DFT results

4H-SiC (P63mc), C on Si's site next to interstitial H, in its lowest form at each charge / HSE (remark: its two charges lie on unlike sites or axes; not checked against measurements) / thermodynamic transition level ε(0/-1) relative to the valence band maximum at a hydrostatic volumetric strain of -1.5% 2.621 eV / thermodynamic transition level ε(0/-1) relative to the valence band maximum at a hydrostatic volumetric strain of +1.5% 2.547 eV / CTL (0/-1) referenced to the valence band edge, -2% in-plane biaxial strain on (001) 2.627 eV / CTL (0/-1) referenced to the valence band edge, +2% in-plane biaxial strain on (001) 2.368 eV / defect level E(0/-1) − Ev in the most stable orientation, uniaxially stressed along [100] to -1% strain 2.543 eV / defect level E(0/-1) − Ev in the most stable orientation, uniaxially stressed along [100] to +1% strain 2.523 eV